Calculated properties

With rev-vdW-DF2, we obtain for F2/Ni(111), clean surface (coverage 1.20 per nm², reacted: split into 2 × F (on Ni), 1 F-F bond opened) a shortest interfacial F-Ni bond, adsorbate F to substrate Ni of 1.99 Å.